crystal & space group & system & functional & remark & result \\
\hline
Al2Ge2O7 & C2/c & - & r²SCAN+rVV10 & - & r2SCAN-BTE phonon thermal conductivity at 300 K, maximised over all directions 12.00 W/(m K) \\
BiScSe & P4/nmm & (110) surface & DFT (r2SCAN) & - & WF 3.79 eV \\
tetragonal CuHg$_2$AlS$_4$ & I$\bar{4}$ & temperature: 600, bands: hse06, carriers: holes, doping: 19 & r²SCAN's bands fitted to HSE06's (with spin-orbit coupling) & - & HSE06+SOC band gap of the bands used 1.33 eV \\
orthorhombic InSbSe(001) surface & Pnma & - & DFT (r2SCAN) & - & surface energy σ 0.33 J/m² \\
trigonal Sc$_2$In$_4$O$_9$(11$\bar{2}$0) surface & P$\bar{3}$c1 & - & DFT (r2SCAN) & - & surface energy σ 1.54 J/m² \\
orthorhombic Cu$_3$VO$_6$ & Cmc2$_1$ & - & Slack's formula on r²SCAN+U's elastic constants & - & lattice thermal conductivity at 300 K from the Slack model 2.16 W/(m K) \\
monoclinic BaCuCdF$_7$ & P2$_1$/c & - & Boltzmann equation in r²SCAN+U & without scattering by spins & lattice thermal conductivity anisotropy κ$_{max}$/κ$_{min}$ at 300 K (r2SCAN+U, BTE) 1.14; r2SCAN+U BTE phonon thermal conductivity κ$_{ph}$ in the direction of poorest heat conduction at 300 K 1.02 W/(m K); average lattice thermal conductivity at 300 K (r2SCAN+U) 1.09 W/(m K) \\
tetragonal Cu$_2$ZnO$_4$ & I4$_1$/amd & - & hybrid DFT (HSE06) & - & maximum phonon frequency ω$_{max}$ at Γ (HSE06, no NAC) 719 1/cm; IR intensity of the strongest mode (HSE06) 2352 km/mol per formula unit; volume-normalised total infrared band strength at the HSE06 level 43.91 km/mol per Å³; HSE06-calculated ratio of the strongest infrared line's strength to the summed strength of all lines 69 %; strongest IR-active phonon frequency from the HSE06 hybrid functional 634 1/cm \\
cubic Ce$_3$Pt$_3$Sb$_4$ & I$\bar{4}$3d & - & r²SCAN+rVV10 & - & heat of formation -1.17 eV atom⁻¹ \\
trigonal Ag$_3$O & P$\bar{3}$1m & - & DFT (r2SCAN) & - & density ρ 9.25 g/cm³; formation energy with respect to competing phases -17 meV atom⁻¹; cohesive energy 2.99 eV atom⁻¹; total density of states (TDOS) at E$_F$ 0.14 per eV per atom \\
La2O & R-3m & - & rev-vdW-DF2 & - & mean atomic volume 25.1 Å³ per atom \\
tetragonal Sc$_4$GaS$_3$ & I4/mmm & - & DFT (r2SCAN) & - & heat of formation -1.75 eV atom⁻¹ \\